DFT results

According to HSE06 hybrid DFT, the (100) surface of ScAuAg (space group P4/nmm) (5.3 Å film) has a density of states within about 0.2 eV of the Fermi level of 0.501 states/eV per atom.